DFT results

r2SCAN gives NaRh3O6 (Cmcm) (remark: the magnetic order is undecided) a net moment of 0.1 μB per atom.
r2SCAN+rVV10 predicts that InS (P-3m1) has a net moment of 0.0 μB per atom.
r2SCAN predicts that K3Cu3Mo2S7 (P21) has a net moment of 0.0 μB per atom.
r2SCAN+D4 gives Hf3SeS (P4/nmm) a net moment of 0.0 μB per atom.
r2SCAN gives Ta18W12TlIn5 (Pmmn) a net moment of 0.0 μB per atom.
r2SCAN+rVV10 predicts that ZnAlPSe (R3m) has a net moment of 0.0 μB per atom.
r2SCAN+rVV10 predicts that Na2SrTeI2 (P4/nmm) has a net moment of 0.0 μB per atom.
r2SCAN+U gives CuTaO3 (R-3c) a net moment of 0.0 μB per atom.
r2SCAN gives Ca4Re25 (I-43m) a net moment of 0.0 μB per atom.
r2SCAN+U predicts that FeAsO4 (P3121) has a net moment of 0.0 μB per atom.
r2SCAN predicts that PaFeRu2 (I4/mmm) has a net moment of 0.8 μB per atom.
r2SCAN predicts that ThCu4In (F-43m) has a net moment of 0.0 μB per atom.